{"compound": "CrRuPd6", "space_group": "P4/mmm", "method": "PET-OMat-S (machine-learned potential)", "B0 [GPa]": 129}
{"compound": "Ni₂RhW", "space_group": "P4/mmm", "system": "on the lattice of TaRhNi2", "method": "r²SCAN", "B0 [GPa]": 245}
{"compound": "Al₃Ga₄P₃Sb₄", "space_group": "R3m", "method": "SevenNet-0 (machine-learned potential)", "B0 [GPa]": 47}
{"compound": "Zr2Sn", "space_group": "P4/nmm", "system": "on the lattice of Zr2Ge", "method": "PBEsol", "B0 [GPa]": 181}
{"compound": "BiNaK₂", "space_group": "P6₃/mmc", "method": "PET-MAD-S 1.6 (machine-learned potential)", "B0 [GPa]": 12}
{"compound": "Fe2CrCSn", "space_group": "P4/mmm", "method": "rVV10", "remark": "doubtful", "B0 [GPa]": 178}
{"compound": "RuLi₅O₄", "space_group": "C2/m", "method": "MACE-MPA-0 (machine-learned potential)", "B0 [GPa]": 75}
{"compound": "Co₅Fe₄", "space_group": "I4/mmm", "method": "MACE-MPA-0 (machine-learned potential)", "B0 [GPa]": 208}
{"compound": "GaRuFe", "space_group": "P1", "method": "MACE-MPA-0 (machine-learned potential)", "B0 [GPa]": 169}
{"compound": "MgBaNH", "space_group": "P6₃mc", "method": "PET-MAD-S 1.6 (machine-learned potential)", "B0 [GPa]": 51}
{"compound": "Pd₂Ge", "space_group": "P4/nmm", "method": "PET-MAD-S 1.6 (machine-learned potential)", "B0 [GPa]": 154}
{"compound": "Ga₅InP₆", "space_group": "Pmm2", "method": "PBEsol", "B0 [GPa]": 82}
{"compound": "InAu₂AgSb₂", "space_group": "P-4m2", "method": "PBEsol", "B0 [GPa]": 88}
{"compound": "Fe₂TiScC", "space_group": "P4/mmm", "method": "PET-OMat-S (machine-learned potential)", "B0 [GPa]": 142}
{"compound": "L12 Rh₃Ta", "method": "PBEsol", "B0 [GPa]": 295}
{"compound": "ZrSiS₄", "space_group": "I4₁/a", "method": "SevenNet-l3i5 (machine-learned potential)", "B0 [GPa]": 86}
{"compound": "NiRu₃", "space_group": "Imm2", "method": "PBEsol", "B0 [GPa]": 314}
{"compound": "C₁₄H₁₀Sb₄", "space_group": "P-1", "method": "rVV10", "remark": "doubtful: the k-mesh, or the interpolation on it, may be too coarse", "B0 [GPa]": 19}
{"compound": "W₄V₃", "space_group": "R-3", "method": "PET-OMAD-S (machine-learned potential)", "B0 [GPa]": 244}
{"compound": "FeCr₅", "space_group": "Cmmm", "method": "MEAM (force field)", "B0 [GPa]": 192}
{"compound": "Sn₂Cu₃Ni₃", "space_group": "Pmmm", "method": "PET-OMat-S (machine-learned potential)", "B0 [GPa]": 136}
{"compound": "PdSn", "space_group": "Pnma", "method": "PBEsol", "B0 [GPa]": 118}
{"compound": "ScB₆As₇", "space_group": "R3", "system": "on the lattice of AlB6As7", "method": "GFN1-xTB (tight binding)", "B0 [GPa]": 117}
{"compound": "Ge7SiC4", "space_group": "P3m1", "method": "PBEsol", "B0 [GPa]": 110}
{"compound": "Al₂Ta₂Ti", "space_group": "P4/mbm", "method": "r²SCAN", "B0 [GPa]": 163}
{"compound": "LuSbO₄", "space_group": "I4₁/amd", "system": "on the lattice of LuVO4", "method": "r²SCAN", "B0 [GPa]": 224}
{"compound": "Ti6CO2", "space_group": "P-31m", "method": "HSE06", "B0 [GPa]": 207}
{"compound": "Cu₂PtSc₃", "space_group": "P4/mmm", "method": "MACE-MPA-0 (machine-learned potential)", "B0 [GPa]": 95}
{"compound": "CaMg2CdTe3Se", "space_group": "Cmcm", "method": "PET-OMat-S (machine-learned potential)", "B0 [GPa]": 45}
{"compound": "Al₅Ru", "space_group": "P-3m1", "method": "PBEsol", "B0 [GPa]": 104}
{"compound": "Ba4SbTe2Br", "space_group": "I4/mmm", "method": "PET-OMAD-S+D3(BJ) (machine-learned potential)", "B0 [GPa]": 32}
{"compound": "Sb₄N₆O", "space_group": "Pnnm", "method": "PBEsol", "B0 [GPa]": 57}